Calculated properties

compound & symmetry & case & method & remark & result \\
\hline
interstitial O in amorphous In-Ga-Zn-O with an In:Ga:Zn atomic ratio of 4:1:1 & - & at a site where it rests at charge 0 as a peroxide ion, with O bonded to In at 2.12 Å, Ga at 2.18 Å, and O bonded to Zn at 1.97 Å, In at 2.12 Å, Fermi level at the conduction band minimum, against ½O2 & HISS & a learned potential made the glass; not checked against measurements, and a related check on crystals missed; one site in one model; includes a lasting rearrangement of the glass & ΔE_f (charge 0) 0.87 eV; ΔE_f (charge -2) -2.29 eV \\
substrate-free Hf0.5Zr0.5O2 film with a thickness of 5 cation layers, cut parallel to the (111) plane of the polar Pca21 crystal & - & polar axis along c, alternating Hf and Zr planes, 6 H2O adsorbed per 45 Å² surface cell on each side & r²SCAN on r²SCAN+rVV10 geometries & not checked against measurements; some molecules are loosely bound and turn easily; sensitive to the arrangement of H & E_vac at the face with positive polarisation charge referenced to E_vac at the face with negative polarisation charge -2.76 eV \\
5-monolayer-thick MoS2 film stacked AbA/BcB/AbA/CaC/AcA from bottom to top & - & site letters run upward through the stack, cations lowercase and anions uppercase & r²SCAN+rVV10 & not checked against measurements & interlayer binding energy per interface 22.19 meV/Å²; Δφ (electrostatic potential in vacuum, above minus below) 57.5 mV; out-of-plane 2D polarization (positive upward) 0.509 pC/m \\
phosphosilicate glass (P/Si molar ratio 0.125, simulated as Si32P4O74) & - & one Ne atom & rev-vdW-DF2 on r²SCAN+rVV10 geometries & not checked against measurements; the glass is a bond-switching model; in some cells the top is approximate, as no saddle converged & activation energy for permeation, from the gas phase to the top of the easiest path through the glass (median of 5 cells) 0.45 eV; median diffusion barrier over 5 cells (highest point on the lowest-barrier path through the glass, relative to the lowest-energy site) 0.55 eV \\
clean Si(001)-2×1, with its top three layers of Ge & - & reaction SiHCl3(g) → SiHCl2* + Cl* (dissociative adsorption; the two halves go to the two atoms of one dimer) at whichever two nearby dimer atoms give the lowest path (bare Ge and bare Ge), 2.36 nm² cell & rev-vdW-DF2//r²SCAN+rVV10 & not checked against measurements & pre-reaction adsorption energy, negative when bound -0.36 eV; energy change on going from the separated reactants to the product -1.35 eV \\
a-InGaZnO4 & - & O atom (bonded to 2 Ga and 1 Zn; 3.66 Å from the defect) at interstitial H (charge +1; as a hydroxyl; nearest metals Zn at 2.5 Å, Zn at 2.5 Å, In at 2.6 Å, Zn at 2.7 Å and Ga at 3.1 Å) & r²SCAN & such values missed their lab check; a learned potential made the glass; includes a lasting rearrangement of the glass & ¹⁷O quadrupole coupling C_Q (eQV_zz/h) 5.17 MHz; EFG asymmetry parameter η 0.10 \\
Al replacing Ga, plus added H, near the interface of an amorphous SiO2 layer on amorphous InGaZnO4 & - & in the amorphous InGaZnO4, 2.6 Å away from interface 1 & HSE & one site in one model; not checked against measurements & binding energy of H relative to a free H atom (positive if bound), Fermi level at the VBM of amorphous InGaZnO4 5.67 eV; energy released on binding a free H atom, with the Fermi level at mid-gap of amorphous InGaZnO4 4.36 eV; dissociation energy for release of a free H atom, E_F = E_CBM of a-InGaZnO4 3.05 eV \\
4H-SiC & P63mc & interstitial N, 4H polytype, charge +2, spin 1/2, about Cs symmetry, nucleus: Si with 4 C at 1.84 to 1.90 Å, 2.67 Å from the atom with the most spin & r²SCAN on HSE06 geometries & the isotropic part lacks core polarization & ²⁹Si Fermi contact term -44.9 MHz; axial component b of the ²⁹Si hyperfine tensor (A∥ = a + 2b) -13.1 MHz \\